According to B3LYP-D4/C-PCM with no outer waters, [Cd(C$_{2}$HO$_{4}$)(H$_{2}$O)$_{5}$]⁺ dissolved in water (octahedral, singlet, ligand bound by 1 carboxyl O, protonated at carboxyl O; ligand, in any protonation state: oxalate) has a Cd-O(carboxy) bond length of 2.296 Å, a shortest cadmium–water bond length of 2.333 Å and a longest Cd–OH2 bond length of 2.357 Å.